First-principles data

## (113) Ru4MgSi3 surface (space group No. 123)
r2SCAN results
surface energy: 2.14 J/m2

## CaHfS3 (space group Pnma), (001) surface
r2SCAN+rVV10 results
surface energy: 0.89 J/m2

## ZnAuGaS3 (space group P1), (110) surface
r2SCAN+rVV10 results
remark: perhaps lowered by a distortion
surface energy: 0.53 J/m2

## (100) SnTi2CaO6 surface (space group No. 38)
r2SCAN+rVV10 results
surface energy: 1.14 J/m2

## (010) NiZnSi2O6 surface (space group No. 15)
r2SCAN+U results
surface energy: 0.96 J/m2

## Zr2Co3Ga (space group P63/mmc), (20-23) surface
r2SCAN results
surface energy: 2.11 J/m2

## (110) W2Ba2N5 surface (space group No. 12)
r2SCAN+rVV10 results
surface energy: 0.99 J/m2

## (021) Sn2Th surface (space group No. 63)
r2SCAN+rVV10 results
surface energy: 1.08 J/m2

## (121) GaInAg2Se4 surface (space group No. 82)
r2SCAN+rVV10 results
surface energy: 0.58 J/m2

## (11-20) β-tellurium trioxide surface
r2SCAN+rVV10 results
surface energy: 1.63 J/m2

## (100) barium yttrium oxide surface (space group No. 62)
r2SCAN results
surface energy: 0.97 J/m2

## BiO2 (space group C2/c), (111) surface
r2SCAN results
surface energy: 0.90 J/m2